Computed values

crystal & symmetry & case & theory & remark & result \\
\hline
orthorhombic ScAgBaS$_{3}$ & Pnma, no. 62 & europium-on-silver substitution & r²SCAN with HSE06 band edges & further charges may be stable & unpaired electrons (charge +1) 7 \\
tetragonal ordered In$_{0.5}$Al$_{0.5}$P & P-4m2, no. 115 & silicon-on-aluminum substitution & r²SCAN with HSE06 band edges & further charges may be stable & unpaired electrons (charge +1) 0.00; unpaired electrons (charge 0) 1 \\
wurtz-kesterite SnCdAg$_{2}$S$_{4}$ & - & nitrogen-on-sulfur substitution, Wyckoff position 2a (0.86, 0.18, 0.5) & r²SCAN+rVV10 with HSE06 band edges & - & unpaired electrons (charge 0) 1; unpaired electrons (charge -1) 0.00 \\
kyawthuite (BiSbO$_{4}$) & - & missing oxygen atom, 8f site at (0.1, 0.09, 0.96) & r²SCAN with HSE06 band edges & further charges may be stable & unpaired electrons (charge +2) 0.00; unpaired electrons (charge 0) 0.00; unpaired electrons (charge -1) 1; unpaired electrons (charge -2) 0.00 \\
orthorhombic CsAsSe$_{2}$ & Pbca, no. 61 & phosphorus-on-selenium substitution, Wyckoff site 8c, atomic coordinates 0.02, 0.63, 0.72 & r²SCAN+rVV10 with HSE06 band edges & further charges may be stable & unpaired electrons (charge 0) 1; unpaired electrons (charge -1) 0.00 \\
triclinic ordered Hf$_{0.75}$Zr$_{0.25}$O$_{2}$ & P1, no. 1 & missing hafnium atom, Wyckoff position 1a (0, 0.5, 0.44) & r²SCAN with HSE06 band edges & - & unpaired electrons (charge +2) 0.00; unpaired electrons (charge +1) 1; unpaired electrons (charge 0) 0.00; unpaired electrons (charge -1) 1; unpaired electrons (charge -2) 0.00; unpaired electrons (charge -4) 0.00 \\
C24H18Cu2I2N4O3 & C2 & H vacancy, site 4c at 0.13 0.89 0.68 & r²SCAN+rVV10 with HSE06 band edges & further charges may be stable & unpaired electrons (charge 0) 1; unpaired electrons (charge -1) 0.00 \\
monoclinic ZrO$_{2}$ & - & interstitial lithium & r²SCAN with HSE06 band edges & - & unpaired electrons (charge +1) 0.00; unpaired electrons (charge 0) 1 \\
monoclinic ordered Ga$_{0.25}$Al$_{0.75}$N & Pm, no. 6 & oxygen-on-nitrogen substitution, Wyckoff position 1a (0.88, 0, 0.34) & r²SCAN with HSE06 band edges & - & unpaired electrons (charge +1) 0.00; unpaired electrons (charge 0) 1; unpaired electrons (charge -1) 0.00 \\
K3MnCrO8 & R3m & interstitial Mn & r²SCAN with HSE06 band edges & further charges may be stable & unpaired electrons (charge +1) 2 \\
NaP15 & P-1 & Se on P's site, site 2i at 0.11 0.91 0.35 & r²SCAN+rVV10 with HSE06 band edges & - & unpaired electrons (charge +1) 0.00; unpaired electrons (charge 0) 1; unpaired electrons (charge -1) 0.00 \\
orthorhombic Al$_{4}$CaS$_{7}$ & Pmn2$_{1}$, no. 31 & missing aluminum atom, Wyck. 4b, frac. coords. 0.25 0.84 0.73 & r²SCAN with HSE06 band edges & - & unpaired electrons (charge +3) 0.00; unpaired electrons (charge +2) 1; unpaired electrons (charge +1) 0.00; unpaired electrons (charge -1) 0.00; unpaired electrons (charge -3) 0.00 \\
low-pressure Mg$_{3}$BN$_{3}$ & - & beryllium-on-boron substitution & r²SCAN with HSE06 band edges & further charges may be stable & unpaired electrons (charge 0) 1; unpaired electrons (charge -1) 0.00 \\
Ag3BiO3 & I41 & Ag on Bi's site, site 8b at 0.1 0.78 0.63 & r²SCAN with HSE06 band edges & further charges may be stable & unpaired electrons (charge 0) 0.00; unpaired electrons (charge -1) 1; unpaired electrons (charge -2) 0.00 \\
hexagonal Nb$_{2}$Sr$_{4}$O$_{9}$ & P6$_{3}$/m, no. 176 & tungsten-on-niobium substitution & r²SCAN with HSE06 band edges & - & unpaired electrons (charge +1) 0.00; unpaired electrons (charge 0) 1; unpaired electrons (charge -1) 0.00 \\
orthorhombic Ca$_{2}$Sb$_{2}$O$_{7}$ & Imma, no. 74 & interstitial antimony & r²SCAN with HSE06 band edges & further charges may be stable & unpaired electrons (charge +5) 0.00; unpaired electrons (charge +3) 0.00; unpaired electrons (charge +2) 1; unpaired electrons (charge +1) 0.00 \\